Simulation summary

Within r²SCAN+rVV10, Ga2GeSb in I-42d is found to have a Ga–Ge nearest-neighbor distance of 2.45 Å and a Ga–Sb nearest-neighbor distance of 2.65 Å.